Calculated properties

RbKMoCl4Br2 [C2, No. 5], under uniaxial strain of +2.4% in the [001] direction | r²SCAN | longest distance from Rb to its first shell of neighbours: 3.741 Å | mean transverse strain: -0.716 %